Computed values

* monoclinic Bi2GaO5 (space group C2/c, monoclinic): HSE06 hybrid DFT theoretical band-gap energy 0.0 eV
* rhombohedral Ag12GaAl6 (space group R-3, rhombohedral): r2SCAN meta-GGA imaginary dielectric function ε_2 (interband only) at 0.5 eV 144, imaginary dielectric function ε_2 (interband only) at 0.75 eV 63, imaginary dielectric function ε_2 (interband only) at 1 eV 38, imaginary dielectric function ε_2 (interband only) at 1.25 eV 28, imaginary dielectric function ε_2 (interband only) at 1.5 eV 23, imaginary dielectric function ε_2 (interband only) at 2 eV 17
* LiSrPdAs2 (space group I-4m2): r2SCAN meta-GGA ħω_p (intraband, unscreened) 4.03 eV, lowest unscreened intraband plasma energy over electric-field directions 3.97 eV, lowest plasmon energy 14.61 eV, α_s (opaque sample) 56 %, luminous transmittance T_lum for a 10 nm thin film 38 %, bandwidth of hyperbolic dispersion 0.00 eV
* tetragonal Np2Se5 (space group P42/nmc, tetragonal): r2SCAN meta-GGA L* (CIELAB colour) 61, CIELAB a* 12, colour coordinate b* 3, CIELAB chroma C* 12
* CaY3Ag4 (space group P4/mmm): r2SCAN meta-GGA bulk modulus 63 GPa
* monoclinic C8H5F3OS (space group P21/c, monoclinic): r2SCAN+rVV10 S 3p orbital occupancy per atom 3.9, occupied S 3p band centre relative to the VBM -2.49 eV, F 2p orbital occupancy per atom 5.1, occupied F 2p band centre relative to the VBM -5.80 eV
* monoclinic Mn5(SO3)2(SO4)(OH)4·2H2O (space group P21/m, monoclinic): r2SCAN+U O 2p orbital occupancy per atom 5.0, occupied O 2p band centre relative to the VBM -4.75 eV
* LaMgCu2Ge2 (space group P-3m1): r2SCAN meta-GGA free-carrier plasma frequency 4.44 eV, Fermi-surface rms average of v_F 6.19 ×10⁵ m/s, ρ_0λ product 16.6 ×10⁻¹⁶ Ω m², minimum plasma frequency 4.32 eV, maximum plasma frequency 4.67 eV, ρλ along the most favorable axis 15.2 ×10⁻¹⁶ Ω m²
* tetragonal LaPdPtSi2 (space group P4/nmm, tetragonal): r2SCAN meta-GGA mean La Bader volume 20.3 Å³, mean Pd Bader volume 19.6 Å³, mean Pt Bader volume 24.3 Å³, mean Si Bader volume 13.7 Å³
* hexagonal Sc4AuSnN2 (space group P-6m2, hexagonal): r2SCAN meta-GGA E_f -1.4 eV/atom
* trigonal Mn2BrF3 (space group P-3m1, trigonal): r2SCAN+U+rVV10 magnetic moment 1.7 μ_B/atom
* rhombohedral Co2PtSn4 (space group R-3m, rhombohedral): r2SCAN meta-GGA (remark: metallic, and in good metals electrons carry most of the heat) B/G 1.98, v_l 4.20 km s⁻¹, transverse sound velocity 2.31 km s⁻¹, average sound velocity 2.57 km s⁻¹, Debye temperature 288 K, minimum lattice thermal conductivity κ_min 0.69 W/(m·K)
* triclinic C18H15BrNO3P (space group P-1, triclinic): r2SCAN+rVV10 shifted to the HSE06 gap long-wavelength limit of the optical refractive index n_∞ 1.74, optical permittivity ε_opt 3.02, refractive index at 589 nm 1.78, birefringence Δn at long wavelengths 0.083, double refraction for 589 nm light 0.093, reciprocal dispersive power 25
* tetragonal CeMgPdGe2 (space group I-4m2, tetragonal): r2SCAN meta-GGA nearest-neighbour Ge–Ge distance 2.47 Å, d_NN(Mg–Ge) 2.62 Å, d_NN(Pd–Ge) 2.62 Å, d_NN(Ce–Ge) 3.22 Å
* LaScIr (space group Pnma): r2SCAN meta-GGA average interband ε₂ between 800 and 2500 nm 35
* tetragonal LaCu2Ga2 (space group I4/mmm, tetragonal): r2SCAN meta-GGA E_f -0.4 eV/atom
* cubic RbAg3ZrS4 (space group P-43m, cubic): r2SCAN+rVV10 CBM effective mass 0.35 m0
* orthorhombic YFe2Ga3 (space group Cmcm, orthorhombic): r2SCAN meta-GGA atomic volume 17 Å³/atom
* BaAgScSe2S (space group Cmcm): r2SCAN meta-GGA electron effective mass along the a axis 0.44 m0, conduction-band effective mass along b 1.4 m0, conduction-band effective mass along c 1.6 m0
* Au2InTe3 (space group Cc): r2SCAN+rVV10 elastic tensor component C46 -4.8 GPa
* rhombohedral HgNiO2 (space group R-3m, rhombohedral): r2SCAN+U mean net atomic charge of Hg from Bader analysis 0.79 e, mean net atomic charge of Ni from Bader analysis 1.35 e, mean net atomic charge of O from Bader analysis -1.07 e
* hexagonal ScCo2 (space group P63/mmc, hexagonal): r2SCAN meta-GGA worst-axis ρ_0λ 14.9 ×10⁻¹⁶ Ω m², charge-current spin polarization P_j 36 %
* rutile MgF2 (space group P42/mnm, tetragonal): r2SCAN+SOC hole-band spin splitting 0.00 meV, spin-splitting coefficient α_VB 0.00 eV Å, spin splitting of the conduction band 0.00 meV, conduction band spin splitting parameter α_c 0.00 eV Å
* FeOF (space group I41/a): r2SCAN meta-GGA average iron spin moment with its induced spin polarisation included 4.68 μB